First-principles data

crystal	space group	system	theory	calculated widest gap near the Fermi level [eV]	calculated gap between filled and empty levels [eV]
RbHSeO4	P1	neutral H vacancy (site 2 of 3), 42-atom cell	r²SCAN+D3(BJ)	3.539	1.116